First-principles data

We ran LC-ωPBE-D3(BJ)/SMD//B3LYP-D4 with no outer waters and a literature proton hydration energy on the aqueous half-reaction [Cu(C2H7NO)2(H2O)2]²⁺ + e⁻ ⇌ [Cu(C2H7NO)2]⁺ + 2 H2O (ligand, in any protonation state: ethanolamine) (remark: the same calculation in ωB97M-V/SMD missed its lab check; the method's mean absolute error on like measurements is 0.44 V) and found that its E°_red (vs. SHE) is 0.53 V.

We ran HSE06-D3//r2SCAN+rVV10 on H2O adsorbed on α-quartz SiO2(10-10) with 7.6 vicinal silanols per nm² (coverage 0.76 per nm², intact) (remark: the same calculation in r2SCAN+rVV10 missed its lab check) and found that its adsorption energy E_ads (negative = exothermic) is -0.62 eV.

We ran r2SCAN-D4//ωB97X-D3(BJ) on gaseous HfF2(OH)2 (name: difluorodihydroxohafnium) (remark: not checked against measurements; the ion is at best metastable; a dipole-bound anion wouldn't show in this basis) and found that its EA_adiab is -0.19 eV.

We ran DFT-PBEsol on the band of the C-H stretch of CH3 bonded to N (mixed with the symmetric C-H stretch of CH3 bonded to Si; the 2nd highest in wavenumber of 3 such; one mode per cell) at the reacting site after the step SiMe3(NMe2) → SiMe3* + NMe2* on bare monoclinic HfO2(-111) (1.3 nm² cell) (remark: the product may have lower forms) and found that its mean bond length ⟨r⟩ of the stretching bonds is 1.105 Å.

We ran r2SCAN+rVV10 on Ni2 cluster on Mo(110) (lowest form found, unreacted with the surface) (remark: this method missed its lab check) and found that its island binding energy per atom with respect to well-separated adatoms (> 0 if bound) is 0.14 eV, its energy cost of splitting off one atom as an isolated adatom is 0.28 eV, its E_form per atom (vs. bulk metal) is 0.22 eV and its mean adsorption energy per atom relative to free atoms (positive = exothermic) is 4.62 eV.

When an isolated slab with 5 metal-atom layers built from bulk ferroelectric Pca21 Hf0.5Zr0.5O2 in the (111) orientation (polar axis c, Hf and Zr in alternate planes, with 2 × (O replaced by NH) on each face per 45 Å² cell) is calculated with one-shot HSE06 on r2SCAN+rVV10 orbitals and geometries (remark: not checked against measurements; sensitive to the arrangement of H; the k-mesh can miss a band edge), the Eea relative to the bulk conduction-band edge (positively polarised face) is 0.40 eV and the electron affinity of the P− face measured from the bulk EC is 1.89 eV.

When a free-standing (-201) film of 6 cation layers cut from β (C2/m) Ga2O3 (indexed on a 12.2 × 3.0 × 5.8 Å cell, 2×1 cell, with 4 HF taken up on each face per 45 Å² cell) is calculated with r2SCAN+rVV10 (remark: not checked against measurements), the interlayer relaxation between cation layers 1 and 2 relative to the bulk (numbered from the surface, averaged over both faces) is 12.1 %, the interlayer relaxation between cation layers 2 and 3 relative to the bulk (numbered from the surface, averaged over both faces) is -2.1 % and the interlayer relaxation between cation layers 3 and 4 relative to the bulk (numbered from the surface, averaged over both faces) is 1.4 %.

We ran r2SCAN + T-matrix and Boltzmann transport on Li on a lattice site (Li_Ge) in Ge-I (charge -3, Li relaxed off the site, like an interstitial beside a vacancy, no free-carrier scattering, 1e20 defects/cm³) (remark: this method missed its lab check on dopants that give free carriers; rough, as its electronic state depends on the k-points; rough, as an atom is too loosely held to be harmonic; sensitive to a small gap between the defect's levels) and found that its κL reduction at 300 K is 64 % and its 1/κ_defective − 1/κ_pristine at 300 K is 29 m K/kW.

We ran LAK on r2SCAN geometries on a Ga atom (neighbours O at 1.84, 1.87, 1.88 and 1.92 Å; H at 1.96 Å; nearest metal Ga at 2.80 Å; 1.96 Å from the defect) at interstitial H (charge 0; as H on metal; nearest metals Zn at 1.7 Å, Ga at 2.0 Å, Zn at 2.3 Å, Ga at 2.5 Å and Ga at 3.4 Å) in amorphous multicomponent oxide with In, Ga and Zn cations in a mole ratio of 1:1:2 (remark: a learned potential made the glass; the structure isn't a minimum in HSE06; the isotropic part lacks core polarization; this form is never the stable one in HSE06) and found that its A_iso(⁶⁹Ga) is -134 MHz, its ⁶⁹Ga principal hyperfine coupling (smallest in magnitude) is -121 MHz, its intermediate-magnitude ⁶⁹Ga A-tensor principal component is -137 MHz and its principal ⁶⁹Ga HFCC (largest in magnitude) is -144 MHz.

We ran HSE06-D3(BJ)//r2SCAN+rVV10 on the etch step Br2(g) → Br (on 1 Ga) + Br (on 1 N) (Br2 breaking its Br-Br bond) on bare GaN(10-10) (0.99 nm² cell) (remark: not checked against measurements; a lower path may exist) and found that its E_act (adsorbed reactants → TS) is 0.11 eV, its barrier height relative to the separated reactants is -1.21 eV and its reverse activation barrier is 1.01 eV.

When a loss peak (mostly the O-H stretch of OH bonded to two Al; the lower in wavenumber of 2 such) in the infrared difference spectrum (after less before, reacting groups only, field normal to the surface, 20 cm-1 line width) of the step O-H* + O-HfCl3* → (O)2HfCl2* + HCl (earlier: HfCl4 binds at O-H and loses Cl as HCl) on hydroxyl-terminated α-Al2O3(0001) (15.3 μ-OH/nm²) (1.4 nm² cell) is calculated with r2SCAN+rVV10 (remark: such values missed their lab check in r2SCAN+rVV10; the product may have lower forms), the band position (harmonic approximation) is 3793 cm^-1.

When a Zn atom (bonded to 4 O at 1.99 to 2.05 Å) in a-InGaZnO4 cooled at a rate of 270 × 10¹² K/s (defect-free, quenched sample 4) is calculated with DFT-r2SCAN (remark: such values missed their lab check; a learned potential made the glass), the electric quadrupole interaction constant C_Q(⁶⁷Zn) is 22.8 MHz and the asymmetry parameter η of the electric field gradient tensor is 0.23.

When the reaction O-Sn(NMe2)3* + H2O → O-Sn(NMe2)2(OH)* + HNMe2 (co-reactant's ligand exchange; following O-H* + Sn(NMe2)4 → O-Sn(NMe2)3* + HNMe2; the grafted Sn is bonded to one O of the surface) on hydroxylated bixbyite In2O3(111), with 3.4 bridging OH per nm² (1.78 nm² cell) is calculated with ωB97M-V//r2SCAN+rVV10 (remark: not checked against measurements), the binding energy before reaction (negative if bound) is -0.71 eV, the reaction energy from separated reactants to separated products is -0.12 eV, the pre-desorption reaction energy, from separated reactants to adsorbed products is -1.51 eV and the desorption energy of the gas-phase product is 1.40 eV.

We ran DFT-PBEsol on Ruddlesden-Popper Sr2TiO4 with 1 Ba for Sr in 4 formula units (stress-free, space group P4mm) (remark: not checked against measurements) and found that its lowest optical phonon frequency at q = 0 (28-atom cell, no non-analytic correction) is 64 cm^-1 and its highest optical phonon frequency at q = 0 (28-atom cell, no non-analytical correction) is 803 cm^-1.

When CH3CH2CH2C* → CH3CH2CHC* + H* on Rh(211) is calculated with harmonic transition-state theory on r2SCAN+rVV10//rev-vdW-DF2 (remark: the same calculation in rev-vdW-DF2 missed its lab check on barriers; the slab's lower magnetic state isn't used), the log10(kf/s⁻¹) at 200 °C is 7.5, the log10(kf/s⁻¹) at 300 °C is 8.4, the log10(kf/s⁻¹) at 400 °C is 9.1 and the common logarithm of the rate constant of the back reaction in s⁻¹ per site, at 300 °C and unit coverages is 5.8.

We ran PBEsol on r2SCAN+rVV10 geometries on Zr-substituted perovskite CaTiO3 (5 Zr on Ti sites per 8 formula units) (one quasi-random cell, stress-free, space group P1, pseudocubic axes a ≤ b ≤ c) (remark: this method missed its lab check) and found that its electronic dielectric constant along a is 5.13, its optical dielectric constant along the b axis is 4.99 and its clamped-ion dielectric constant in the c direction is 5.03.